Simulation summary

Ga diffusing along the Σ7 (321) grain boundary with symmetric tilt about [-111] in face-centred cubic Au
functional: RPBE
remark: the same calculation in r2SCAN missed its lab check
migration barrier of the pair of substitutional Ga and a vacancy on Au sites (along [-111]): 0.37 eV
migration barrier of the pair of substitutional Ga and a vacancy on Au sites (along [1-45]): 0.37 eV
migration barrier of the Ga interstitial or interstitialcy (along [-111]): 0.57 eV
migration barrier of the Ga interstitial or interstitialcy (along [1-45]): 0.60 eV